Calculated properties

formula & system & theory & remark & stable charge state across the GaN band gap [e] \\
\hline
Si replacing Ga near the interface between pseudomorphic Al₀.₂₅Ga₀.₇₅N and the GaN(0001) substrate & 3.6 Å into the GaN from interface 1, the Ga face, (0001), of GaN against Al0.25Ga0.75N & HISS & one site in one model; shallow levels aren't counted & 1 \\
O vacancy with added H near the SiO₂/GaN(11̄00) interface & 0.7 Å into the amorphous SiO2 from interface 1 & TASK & one site in one model; shallow levels aren't counted & 1 \\
O on N's site near the interface of Si3N4 on the polar faces of GaN & 6.0 Å into the GaN from interface 2, the N face, (000-1), of GaN against Si3N4 & TASK & one site in one model; shallow levels aren't counted & 1 \\